{"compound": "TiNi4(110) surface", "space_group": "I4/m", "system": "film thickness 4.0 Å", "method": "HSE12s", "calculated band gap [eV]": 0.00}
{"compound": "RbKAg2Te2", "space_group": "P-3m1", "method": "DFT-r2SCAN", "calculated largest gap near E_F [eV]": 0.922, "calculated occupied-unoccupied gap [eV]": 0.922}